Calculated properties

LAK on r2SCAN geometries predicts that a Zn atom (bonded to 4 O; 2.91 Å from the defect) (the lower in coupling of 2 such) at an O vacancy holding one H (charge -1; as H on metal; the missing O was bonded to 2 In and 1 Zn; nearest metals Zn at 1.4 Å, Ga at 1.5 Å, In at 2.4 Å, Zn at 2.9 Å and Zn at 3.5 Å) in a-InGaZnO4 (cooling rate 3 K/ps) (remark: such values missed their lab check; a learned potential made the glass; metals trap two of the electrons, and in HSE06 such forms are almost never as stable as charge +1) has a quadrupole coupling C_Q of ⁶⁷Zn of 28.0 MHz.